At the RPBE level, Ti at a substitutional site in α-cobalt metal (remark: this method missed its lab check) shows a lowest principal value of the elastic dipole (positive if it expands the crystal) of 4.2 eV, a middle principal value of the elastic dipole (positive if it expands the crystal) of 4.2 eV and a highest principal value of the elastic dipole (positive if it expands the crystal) of 4.9 eV.

According to HSE06, Rh on Si's site in 3C-SiC [F-43m] (in its lowest form at each charge) (remark: the spin is unsure; not checked against measurements) has a lowest principal value of the elastic dipole (positive if it expands the crystal) (charge -1, Fermi level at the valence band top) of 4.6 eV, a middle principal value of the elastic dipole (positive if it expands the crystal) (charge -1, Fermi level at the valence band top) of 10.6 eV and a highest principal value of the elastic dipole (positive if it expands the crystal) (charge -1, Fermi level at the valence band top) of 10.6 eV.

At the DD-r2SCAN level, a Cr substitutional on Si in α-quartz silicon(IV) oxide [P3$_2$21, trigonal] (in its lowest form at each charge) (remark: the supercell may bias an open shell's anisotropy; not checked against measurements) shows a lowest principal value of the elastic dipole (positive if it expands the crystal) (charge -1, Fermi level at the valence band top) of 1.4 eV, a middle principal value of the elastic dipole (positive if it expands the crystal) (charge -1, Fermi level at the valence band top) of 1.8 eV and a highest principal value of the elastic dipole (positive if it expands the crystal) (charge -1, Fermi level at the valence band top) of 7.7 eV.

According to GGA-PBEsol, a Hf substitutional on Al in khatyrkite (copper dialuminide) (remark: not checked against measurements) has a lowest principal value of the elastic dipole (positive if it expands the crystal) of -0.4 eV, a middle principal value of the elastic dipole (positive if it expands the crystal) of 3.6 eV and a highest principal value of the elastic dipole (positive if it expands the crystal) of 6.2 eV.

At the HSE06 level, a Mg substitutional on Al in θ-aluminum(III) oxide [C2/m, monoclinic] (in its lowest form at each charge) (remark: not checked against measurements) shows a lowest principal value of the elastic dipole (positive if it expands the crystal) (charge -1, Fermi level at the valence band top) of 6.0 eV, a middle principal value of the elastic dipole (positive if it expands the crystal) (charge -1, Fermi level at the valence band top) of 6.1 eV and a highest principal value of the elastic dipole (positive if it expands the crystal) (charge -1, Fermi level at the valence band top) of 8.4 eV.

According to DD-r2SCAN, a vacant Hf site in hafnon (hafnium(IV) silicate) (in its lowest form at each charge) (remark: a doubtful state; not checked against measurements) has a lowest principal value of the elastic dipole (positive if it expands the crystal) (charge -4, Fermi level at the valence band top) of 17.7 eV, a middle principal value of the elastic dipole (positive if it expands the crystal) (charge -4, Fermi level at the valence band top) of 17.7 eV and a highest principal value of the elastic dipole (positive if it expands the crystal) (charge -4, Fermi level at the valence band top) of 27.7 eV.

At the GGA-PBEsol level, Au at an interstitial site in diamond (carbon) (in the lowest form on its migration path) (remark: the same calculation in r2SCAN missed its lab check) shows a lowest principal value of the elastic dipole (positive if it expands the crystal) (charge -1, Fermi level at the valence band top) of 55.7 eV, a middle principal value of the elastic dipole (positive if it expands the crystal) (charge -1, Fermi level at the valence band top) of 62.0 eV and a highest principal value of the elastic dipole (positive if it expands the crystal) (charge -1, Fermi level at the valence band top) of 96.8 eV.

According to HSE06, Si on Ga's site next to interstitial O in beta-Ga2O3 [C2/m] (in its lowest form at each charge) (remark: not checked against measurements) has a lowest principal value of the elastic dipole (positive if it expands the crystal) (charge -1, Fermi level at the valence band top) of 3.7 eV, a middle principal value of the elastic dipole (positive if it expands the crystal) (charge -1, Fermi level at the valence band top) of 8.6 eV and a highest principal value of the elastic dipole (positive if it expands the crystal) (charge -1, Fermi level at the valence band top) of 9.6 eV.

According to HSE06, a Ni substitutional on Ge in rutile germanium(IV) oxide (in its lowest form at each charge) (remark: not checked against measurements) has a lowest principal value of the elastic dipole (positive if it expands the crystal) (charge 0) of -4.4 eV, a middle principal value of the elastic dipole (positive if it expands the crystal) (charge 0) of -3.0 eV and a highest principal value of the elastic dipole (positive if it expands the crystal) (charge 0) of -2.4 eV.

According to r²SCAN, interstitial In in HfZrO4 [Pc] (an ordered alloy, in the lowest form on its migration path) (remark: depends on the cell's size; a rival form or path lies close; not checked against measurements) has a lowest principal value of the elastic dipole (positive if it expands the crystal) (charge +3, Fermi level at the valence band top) of 25.3 eV, a middle principal value of the elastic dipole (positive if it expands the crystal) (charge +3, Fermi level at the valence band top) of 30.4 eV and a highest principal value of the elastic dipole (positive if it expands the crystal) (charge +3, Fermi level at the valence band top) of 47.8 eV.

According to DD-r2SCAN, Si on Al's site next to a vacancy of N in wurtzite AlN [P63mc] (in its lowest form at each charge) (remark: not checked against measurements) has a lowest principal value of the elastic dipole (positive if it expands the crystal) (charge 0) of -10.8 eV, a middle principal value of the elastic dipole (positive if it expands the crystal) (charge 0) of -10.8 eV and a highest principal value of the elastic dipole (positive if it expands the crystal) (charge 0) of 10.1 eV.

At the r²SCAN level, Pd on Ni's site next to a vacancy of Ni in MnP-type NiSi [Pnma] (in the lowest form on its migration path) (remark: a rival form or path lies close; not checked against measurements) shows a lowest principal value of the elastic dipole (positive if it expands the crystal) of 0.1 eV, a middle principal value of the elastic dipole (positive if it expands the crystal) of 1.8 eV and a highest principal value of the elastic dipole (positive if it expands the crystal) of 2.6 eV.

According to HSEsol, Si on Zn's site next to a vacancy of Zn in wurtzite ZnO [P63mc] (in its lowest form at each charge) (remark: not checked against measurements) has a lowest principal value of the elastic dipole (positive if it expands the crystal) (charge +2, Fermi level at the valence band top) of 1.0 eV, a middle principal value of the elastic dipole (positive if it expands the crystal) (charge +2, Fermi level at the valence band top) of 2.9 eV and a highest principal value of the elastic dipole (positive if it expands the crystal) (charge +2, Fermi level at the valence band top) of 4.6 eV.

At the r²SCAN level, Ta at a substitutional site in elemental silicon (in its lowest form at each charge) shows a lowest principal value of the elastic dipole (positive if it expands the crystal) (charge 0) of 4.2 eV, a middle principal value of the elastic dipole (positive if it expands the crystal) (charge 0) of 5.8 eV and a highest principal value of the elastic dipole (positive if it expands the crystal) (charge 0) of 8.0 eV.

According to HSE06, Ti at an interstitial site in m-hafnium(IV) oxide (in the lowest form on its migration path) (remark: a rival form or path lies close; not checked against measurements) has a lowest principal value of the elastic dipole (positive if it expands the crystal) (charge +4, Fermi level at the valence band top) of 5.3 eV, a middle principal value of the elastic dipole (positive if it expands the crystal) (charge +4, Fermi level at the valence band top) of 20.2 eV and a highest principal value of the elastic dipole (positive if it expands the crystal) (charge +4, Fermi level at the valence band top) of 29.9 eV.

At the HSE06 level, Al on Zn's site in InGaZnO4 [P2/m] (with its cations ordered, in its lowest form at each charge) (remark: not checked against measurements) shows a lowest principal value of the elastic dipole (positive if it expands the crystal) (charge +1, Fermi level at the valence band top) of -6.8 eV, a middle principal value of the elastic dipole (positive if it expands the crystal) (charge +1, Fermi level at the valence band top) of -6.2 eV and a highest principal value of the elastic dipole (positive if it expands the crystal) (charge +1, Fermi level at the valence band top) of 0.1 eV.

According to r²SCAN, a Sn substitutional on In complexed with a vacant In site in indium monophosphide (in the lowest form on its migration path) (remark: this method missed its lab check) has a lowest principal value of the elastic dipole (positive if it expands the crystal) (charge -2, Fermi level at the valence band top) of -9.6 eV, a middle principal value of the elastic dipole (positive if it expands the crystal) (charge -2, Fermi level at the valence band top) of -9.4 eV and a highest principal value of the elastic dipole (positive if it expands the crystal) (charge -2, Fermi level at the valence band top) of -8.8 eV.

At the HSEsol level, a Mg substitutional on In complexed with a vacant O site in bixbyite diindium trioxide [Ia-3, cubic] (in its lowest form at each charge) (remark: not checked against measurements) shows a lowest principal value of the elastic dipole (positive if it expands the crystal) (charge +1, Fermi level at the valence band top) of -4.6 eV, a middle principal value of the elastic dipole (positive if it expands the crystal) (charge +1, Fermi level at the valence band top) of -1.3 eV and a highest principal value of the elastic dipole (positive if it expands the crystal) (charge +1, Fermi level at the valence band top) of 0.0 eV.

At the HSE06 level, a Na substitutional on Mg complexed with a vacant O site in magnesium monoxide (in its lowest form at each charge) (remark: not checked against measurements) shows a lowest principal value of the elastic dipole (positive if it expands the crystal) (charge +1, Fermi level at the valence band top) of 5.3 eV, a middle principal value of the elastic dipole (positive if it expands the crystal) (charge +1, Fermi level at the valence band top) of 10.0 eV and a highest principal value of the elastic dipole (positive if it expands the crystal) (charge +1, Fermi level at the valence band top) of 10.0 eV.

According to r²SCAN, a Pt-vacancy complex in copper (in the lowest form on its migration path) (remark: the same calculation in PBEsol missed its lab check) has a lowest principal value of the elastic dipole (positive if it expands the crystal) of -0.1 eV, a middle principal value of the elastic dipole (positive if it expands the crystal) of 0.7 eV and a highest principal value of the elastic dipole (positive if it expands the crystal) of 0.9 eV.

According to DD-r2SCAN, a C substitutional on O complexed with a N substitutional on O in m-zirconium(IV) oxide (in its lowest form at each charge) (remark: the supercell may bias an open shell's anisotropy; not checked against measurements) has a lowest principal value of the elastic dipole (positive if it expands the crystal) (charge +2, Fermi level at the valence band top) of -0.4 eV, a middle principal value of the elastic dipole (positive if it expands the crystal) (charge +2, Fermi level at the valence band top) of 1.8 eV and a highest principal value of the elastic dipole (positive if it expands the crystal) (charge +2, Fermi level at the valence band top) of 7.1 eV.

According to r²SCAN, a Co substitutional on Sc in L12 scandium trialuminide [Pm-3m, cubic] (remark: not checked against measurements) has a lowest principal value of the elastic dipole (positive if it expands the crystal) of -6.0 eV, a middle principal value of the elastic dipole (positive if it expands the crystal) of -6.0 eV and a highest principal value of the elastic dipole (positive if it expands the crystal) of -0.3 eV.

According to DD-r2SCAN, a Si substitutional on Ga complexed with H at an interstitial site in gallium mononitride (in its lowest form at each charge) (remark: the pair may not be bound; not checked against measurements) has a lowest principal value of the elastic dipole (positive if it expands the crystal) (charge +2, Fermi level at the valence band top) of 1.0 eV, a middle principal value of the elastic dipole (positive if it expands the crystal) (charge +2, Fermi level at the valence band top) of 3.6 eV and a highest principal value of the elastic dipole (positive if it expands the crystal) (charge +2, Fermi level at the valence band top) of 5.6 eV.

At the HSE06 level, Al on Si's site in Si2N2O [Cmc21] (in its lowest form at each charge) (remark: not checked against measurements) shows a lowest principal value of the elastic dipole (positive if it expands the crystal) (charge -1, Fermi level at the valence band top) of 5.6 eV, a middle principal value of the elastic dipole (positive if it expands the crystal) (charge -1, Fermi level at the valence band top) of 8.1 eV and a highest principal value of the elastic dipole (positive if it expands the crystal) (charge -1, Fermi level at the valence band top) of 9.9 eV.